DFT results

3C-GaP, As dopant on a Ga site, charge -1, spin 1/2, about C3v symmetry, nucleus: P with 4 Ga at 2.36 to 2.37 Å, 3.68 Å from the atom with the most spin, mean of 3 alike by r2SCAN on HSE06 geometries (remark: the isotropic part lacks core polarization) -> isotropic ³¹P hyperfine coupling constant 26.8 MHz, b(³¹P) (A∥ = a + 2b) 1.66 MHz
zinc-blende InP, P–P defect pair (P_{In}–P_{In}), charge -1, spin 1/2, about C1 symmetry, nucleus: P with 3 In at 2.54 to 2.56 Å and 1 P at 2.70 Å, 2.7 Å from the atom with the most spin by HSE (remark: this charge is never the stable one; the isotropic part lacks core polarization) -> isotropic ³¹P hyperfine coupling constant 1122 MHz, b(³¹P) (A∥ = a + 2b) 35.8 MHz